Computed values

crystal & case & functional & remark & result \\
\hline
formation of 2 SiH$_3$* from Si$_2$H$_6$* on Mo(110) at a precoverage of 4.5 N(CH$_3$)$_2$ nm⁻² & lateral cell area: 1.12 nm² & harmonic transition-state theory on rev-vdW-DF2 & this method missed its lab check on clean surfaces' barriers; only an estimate, as no saddle converged & log10(reaction probability per collision from the gas) at 300 °C, site blocking by the layer ignored -10.2 \\
RhCl(CO)$_2$* → RhCl(CO)* + CO* on Rh(111) precovered with 23.8 B atoms/nm² & lateral cell area: 1.01 nm² & harmonic transition-state theory on RPBE//rev-vdW-DF2 & the layer has a lower arrangement that the search missed; the barrier may be too high, as the path starts above the reactants' lowest state; the surface itself rearranges; the layer rearranges into a lower form than its reference; may be too fast, as any rise to the separated fragments isn't counted & log10 of the reactive uptake coefficient per gas-surface collision at T = 300 °C 0.0 \\
NH$_3$(ads) → NH$_2$(ads) + H(ads) on Ru(0001) at a NH precoverage of 5.9 nm⁻² & lateral cell area: 1.02 nm² & harmonic transition-state theory on rev-vdW-DF2 & this method missed its lab check on clean surfaces' barriers; any barrier to entering the layer is left out & log10(reaction probability per collision from the gas) at 300 °C, site blocking by the layer ignored -3.7 \\
the reaction Si3H8* → SiH3SiHSiH3* + H* on Ni/Si-terminated NiSi(010) (axes b < a < c) & - & harmonic transition-state theory on optB88-vdW//rev-vdW-DF2 & the same calculation in rev-vdW-DF2 missed its lab check on barriers; further bonds break past the saddle & log10 of the reactive uptake coefficient per gas-surface collision at T = 300 °C 0.0 \\
N$_2$H$_4$(ads) → NH$_2$NH(ads) + H(ads) on Ir(111) at a NH precoverage of 7.8 nm⁻² & lateral cell area: 1.03 nm² & harmonic transition-state theory on RPBE//rev-vdW-DF2 & any barrier to entering the layer is left out & log10(reaction probability per collision from the gas) at 300 °C, site blocking by the layer ignored -13.3 \\
H transfer to the surface (Si$_2$H$_6$* → SiH$_3$SiH$_2$* + H*) on the Si-terminated (112) slab of tetragonal MoSi$_2$ with a preadsorbed O layer of 7.3 atoms nm⁻² & lateral cell area: 1.24 nm² & harmonic transition-state theory on optB88-vdW//rev-vdW-DF2 & the same calculation in rev-vdW-DF2 missed its lab check on clean surfaces' barriers; the layer has a lower arrangement that the search missed; the surface itself rearranges; counts from the reactant's rearranged layer; may include a further rebuilding of the surface; a lower path may have been missed; any barrier to entering the layer is left out & log10(reaction probability per collision from the gas) at 300 °C, site blocking by the layer ignored -1.8 \\
reaction Cu(hfac)2* → Cu(CF3C(O)CC(CF3)O)(hfac)* + H* on Al-terminated θ-CuAl2(001) precovered with 3.8 C2H5 per nm² & 1.83 nm² cell, hfac: hexafluoroacetylacetonate & harmonic transition-state theory on rev-vdW-DF2 & this method missed its lab check on clean surfaces' barriers; the barrier may be too high, as the path starts above the reactants' lowest state; the layer rearranges into a higher form than its reference, and a lower one may exist; may be too fast, as any rise to the separated fragments isn't counted & log10(reaction probability per collision from the gas) at 300 °C, site blocking by the layer ignored 0.0 \\
reaction Al(C2H5)3* → Al(C2H5)2* + C2H5* on Al/Ni-terminated NiAl(110) precovered with 2.1 CH2CHCH2 per nm² & lateral cell area: 0.94 nm² & harmonic transition-state theory on RPBE//rev-vdW-DF2 & only an estimate, as no saddle converged; may be too fast, as any rise to the separated fragments isn't counted & log10(reaction probability per collision from the gas) at 300 °C, site blocking by the layer ignored -15.7 \\
the reaction Co(acac)2* → Co(CH3C(O)CHC(CH2)O)(acac)* + H* on Al/Co-terminated CoAl(110) & acac: acetylacetonate & harmonic transition-state theory on optB88-vdW//rev-vdW-DF2 & the same calculation in rev-vdW-DF2 missed its lab check on barriers & log10 of the reactive uptake coefficient per gas-surface collision at T = 300 °C 0.0 \\
reaction AlH3(N(CH3)3)* → AlH3* + N(CH3)3* on Al-terminated RuAl(100) precovered with 14.9 Al per nm² & lateral cell area: 1.07 nm² & harmonic transition-state theory on rev-vdW-DF2 & this method missed its lab check on clean surfaces' barriers; the barrier may be far too high, as the path may not begin at the reactant's lowest pose; the layer is metastable; only an estimate, as no saddle converged; may be too fast, as any rise to the separated fragments isn't counted & log10 of the reactive uptake coefficient per gas-surface collision at T = 300 °C 0.0 \\
AlH$_2$(N(CH$_3$)$_2$)* → AlH$_2$* + N(CH$_3$)$_2$* on Al/Ir-terminated IrAl(110) & - & harmonic transition-state theory on r2SCAN+rVV10//rev-vdW-DF2 & the same calculation in rev-vdW-DF2 missed its lab check on barriers & log10 of the reactive uptake coefficient per gas-surface collision at T = 300 °C 0.0 \\